Computed values

r²SCAN run on TiFeGe [Pnma] finished: avg. Bader vol. (Ti) = 10.6 Å3, avg. Bader vol. (Fe) = 13.2 Å3, avg. Bader vol. (Ge) = 19.1 Å3
r2SCAN+rVV10 run on monoclinic SnCs2Se3 [C2/m, no. 12] finished: electron effective mass along the b axis = 0.71 m₀, conduction-band effective mass at 4° from [10−1] = 1.1 m₀, conduction-band effective mass at 18° from [101] = 1.9 m₀
r2SCAN+rVV10 run on orthorhombic Sr6P3O [Cmc2_1, no. 36] finished: formation energy per atom = -1.50 eV/atom
r²SCAN run on Pd12Cu3Al [P4/mmm] finished: ⟨ε_2^inter⟩ (800–2500 nm) = 40
r2SCAN+rVV10 run on monoclinic C8H9NS [P2_1/c, no. 14] finished: per-atom electron population of the occupied C(2p) states = 2.8, centre of gravity of the occupied C 2p states with respect to the top of the valence band = -4.84 eV, per-atom electron population of the occupied H(1s) states = 0.6, centre of gravity of the occupied H 1s states with respect to the top of the valence band = -5.84 eV, per-atom electron population of the occupied N(2p) states = 3.9, centre of gravity of the occupied N 2p states with respect to the top of the valence band = -6.46 eV
r²SCAN run on La2Sc4Ge3O2 [I4/mmm] finished: J_s = 0.083 T, spin polarization ratio at the Fermi level = 20 %
r2SCAN+rVV10 run on monoclinic BaAs2S4 [Cc, no. 9] finished: ΔE(VB1–VB2) = 0.09 eV
r²SCAN run on Th6Mn23-type Co23Hf6 finished: avg. Bader vol. (Hf) = 14.6 Å3, avg. Bader vol. (Co) = 12.4 Å3